Calculated properties

Calculations on a Ga atom (bonded to 4 O; 3.23 Å from the defect) at interstitial H (charge +1; as a hydroxyl; nearest metals Zn at 2.4 Å, In at 2.6 Å, In at 2.9 Å, In at 3.1 Å and Ga at 3.2 Å) in a-InGaZnO4 at a low density of 5.24 g/cm³ with r2SCAN meta-GGA (remark: such values missed their lab check; a learned potential made the glass) yield a quadrupole interaction constant C_Q of the ⁷¹Ga nucleus of 13.4 MHz and a ηQ of 0.30.